1. TaVW4 (P4/mmm): DFT (r2SCAN) width of hyperbolic range 0.00 eV, mean interband ε2 from 800 to 2500 nm 39
2. Cu5Zn2Ga2 (C2/m, monoclinic): DFT (r2SCAN) width of hyperbolic range 0.00 eV, mean interband ε2 from 800 to 2500 nm 43
3. Ca2Rh3Ga (R-3m, rhombohedral): DFT (r2SCAN) width of hyperbolic range 0.00 eV, mean interband ε2 from 800 to 2500 nm 42
4. Sc4Ag3Zn (P4/mmm, tetragonal): DFT (r2SCAN) width of hyperbolic range 0.00 eV, mean interband ε2 from 800 to 2500 nm 21